According to HSE06 hybrid DFT, Ca₂Pd₆Sb(001) (space group C2/m) (d_slab = 12.1 Å) has a vacuum work function of 4.41 eV.
According to DFT-LDA, HfIrCoIn(110) (space group F4̄3m) (d_slab = 6.7 Å) has a N(E) within ~0.2 eV of EF of 0.769 states/eV per atom and a maximum atom-resolved spin moment of 0.000 Bohr magnetons.
According to MACE-MPA-0 (machine-learned potential), Ga substituting for Si in chalcopyrite ZnSiAs2 (space group I-42d) (1 in 8) has a substitution energy E_sub of -0.12 eV.
According to PET-OMat-S (machine-learned potential), IrCo₆ (space group P6̄m2) has a bulk modulus of 188 GPa.
According to PBE0, half-Heusler TiPtGe has a computed largest gap near EF of 2.325 eV and a computed HOMO-LUMO gap of 2.325 eV.
According to GGA-PBEsol, Y₅AuCu₄ (space group P4/mmm) has a lowest zone-center optical phonon frequency (negative if imaginary) of 40.41 cm-1.
At the r2SCAN meta-GGA level, a selenium-for-phosphorus substitution (Se_P) (next to 6 Hf and 3 Os) in HfOsP (space group P31m) (1 out of 9) shows a N(E) within ~0.4 eV of EF of 0.411 states/eV per atom.
At the GGA-PBEsol level, a (010)-cut slab of LiFePb₂O₆ (with a thickness of about 8 Å, orientation given in the ordered crystal's own axes) (remark: not the ground state) shows a N(E) within ~0.2 eV of EF of 0.224 states/eV per atom, a spin polarization ratio near the Fermi energy of 8.46 % and a maximum atom-resolved spin moment of 2.870 Bohr magnetons.
According to r²SCAN+rVV10, a tin-for-niobium substitution (Sn_Nb) in CrNbCN (space group R3m) (1 out of 7) has a N(E) within ~0.4 eV of EF of 0.196 states/eV per atom, a spin polarization ratio near the Fermi energy of -47.56 %, a total spin moment per cell of 15 Bohr magnetons and a maximum atom-resolved spin moment of 2.377 Bohr magnetons.
According to rVV10, a freestanding sheet of TaW₂S₄Se₂ (space group Cm) (thickness 1 layer) has a heat of formation of -0.74 eV/atom.
According to GGA-PBEsol, ZrNiGe (space group P4/nmm) has a unit cell dimension a of 3.807 Å, a cell parameter along the c axis of 6.391 Å, a crystal density of 7.977 g/cm^3, an average distance from each atom to its closest neighbor of 2.541 Å and a mean Ni–neighbor distance (12 nearest neighbors) of 2.648 Å.
At the GGA-PBEsol level, a (0001) film of Fe2Co3 (about 8 Å thick ({111} on the underlying cubic axes)) shows a N(E) within ~0.2 eV of EF of 0.879 states/eV per atom, a spin polarization ratio near the Fermi energy of -68.30 % and a maximum atom-resolved spin moment of 2.690 Bohr magnetons.
According to GGA-PBEsol, Ca2PbSnO6 (space group P21/c) has a θD^el of 451.2 K.
At the r2SCAN meta-GGA level, the (110) surface of MnFe2PtNi2 (space group P4mm) (3.7 Å film) (remark: not the ground state; doubtful) shows a spin polarization ratio near the Fermi energy of -57.22 %.
According to HSE06 hybrid DFT, Rb₂MgZn₂Se₄ (space group C2/m) has a heat of formation of -1.15 eV/atom.
At the LAK level, HfWN₂ (space group P6̄) (remark: doubtful: it includes the strain energy of another functional's geometry) shows a heat of formation of -1.06 eV/atom.